Ce₃Ti₂N₆ (I4/mmm); DFT (r2SCAN); calculated smallest direct gap 0.32 eV